Simulation summary

r²SCAN gives LaNiAs₂ [No. 129] (+2% biaxial strain in the (001) plane) a strain normal to the (001) plane of -2.655 %.
r²SCAN predicts that Ru₄CoPtAl₆ [No. 123] (+0.5% biaxial strain in the (001) plane) has a strain normal to the (001) plane of -0.396 %.
r²SCAN predicts that YRuPO [P4/nmm] (+1% biaxial strain in the (001) plane) has a strain normal to the (001) plane of -1.130 %.
r²SCAN predicts that Mo₂Al₃ [No. 139] (+1.2% biaxial strain in the (001) plane) has a strain normal to the (001) plane of -0.978 %.
GGA-PBEsol gives iron hemiboride [No. 140] (+2.4% biaxial strain in the (001) plane) a strain normal to the (001) plane of -1.412 %.
r²SCAN predicts that γ-zirconium monohydride [No. 131] (+0.8% biaxial strain in the (001) plane) has a strain normal to the (001) plane of -0.709 %.
HSE06 gives Al₃B₂Sb₅ [No. 119] (-4.5% biaxial strain in the (001) plane) a strain normal to the (001) plane of 3.364 %.
GGA-PBEsol predicts that Ti₂FeIr₂CuGa₂ [No. 115] (-0.5% biaxial strain in the (001) plane) has a strain normal to the (001) plane of 0.570 %.
GGA-PBEsol predicts that Pu₃Al [No. 99] (+3.6% biaxial strain in the (001) plane) has a strain normal to the (001) plane of -6.152 %.
r2SCAN+D3(BJ) gives Sb₃S₃O₂ [No. 139] (-1.5% biaxial strain in the (001) plane) a strain normal to the (001) plane of 1.057 %.
r²SCAN gives α-Sr₂VO₄ (-0.75% biaxial strain in the (001) plane) a strain normal to the (001) plane of 0.589 %.
r²SCAN predicts that Sr₂Ti₂Sb₂OF₂ [No. 139] (+0.75% biaxial strain in the (001) plane) has a strain normal to the (001) plane of -0.822 %.
r²SCAN predicts that LaAlO [No. 129] (+2% biaxial strain in the (001) plane) has a strain normal to the (001) plane of -1.115 %.
HSE06 predicts that MgPb₄SSe₄ [No. 87] (+0.5% biaxial strain in the (001) plane) has a strain normal to the (001) plane of -0.118 %.
GGA-PBEsol gives FePt₆Ni [No. 123] (-2% biaxial strain in the (001) plane) a strain normal to the (001) plane of 2.300 %.
HSE06 predicts that CdSiN2 [I-42d] (-2.4% biaxial strain in the (001) plane) has a strain normal to the (001) plane of 3.212 %.
r²SCAN predicts that La2Sb [I4/mmm] (+3.6% biaxial strain in the (001) plane) has a strain normal to the (001) plane of -2.358 %.
r²SCAN predicts that tetragonal caesium superoxide [No. 139] (+1.2% biaxial strain in the (001) plane) has a strain normal to the (001) plane of -0.161 %.
r²SCAN predicts that Hf₈NiCo₃ [No. 123] (+0.75% biaxial strain in the (001) plane) has a strain normal to the (001) plane of -0.934 %.
r²SCAN gives ordered HfGe₀.₅Si₀.₅O₄ [No. 82] (+1% biaxial strain in the (001) plane) a strain normal to the (001) plane of -0.823 %.
r²SCAN predicts that SrZnBiF [No. 129] (+1% biaxial strain in the (001) plane) has a strain normal to the (001) plane of -1.133 %.
r²SCAN predicts that CaScAl6 [P4/mmm] (+3% biaxial strain in the (001) plane) has a strain normal to the (001) plane of -1.173 %.
r²SCAN gives PdAu₄Ag₃ [No. 139] (+2.4% biaxial strain in the (001) plane) a strain normal to the (001) plane of -3.805 %.
r²SCAN gives Pt₄Cu₃Al [No. 139] (+2% biaxial strain in the (001) plane) a strain normal to the (001) plane of -3.479 %.
HSE06 predicts that RbCuWO4 [I-4] (+3% biaxial strain in the (001) plane) has a strain normal to the (001) plane of -2.405 %.
GGA-PBEsol gives ScTi2Cr3 [P4/mmm] (+3.6% biaxial strain in the (001) plane) (remark: doubtful) a strain normal to the (001) plane of -2.423 %.
GGA-PBEsol predicts that CuCr2S4 [I41/amd] (+2% biaxial strain in the (001) plane) has a strain normal to the (001) plane of -2.076 %.
GGA-PBEsol predicts that Ru₃Co₃Ni [No. 107] (-1.5% biaxial strain in the (001) plane) has a strain normal to the (001) plane of 1.646 %.
r²SCAN predicts that TaNbW6 [P4/mmm] (+1% biaxial strain in the (001) plane) has a strain normal to the (001) plane of -0.725 %.
r²SCAN gives MnRu₄Pb₃ [No. 139] (+0.8% biaxial strain in the (001) plane) a strain normal to the (001) plane of -0.678 %.
r²SCAN predicts that Hf₆Zn₄InPb [No. 139] (+1% biaxial strain in the (001) plane) has a strain normal to the (001) plane of -1.218 %.
r²SCAN gives V₇Rh [No. 139] (-2% biaxial strain in the (001) plane) a strain normal to the (001) plane of 1.843 %.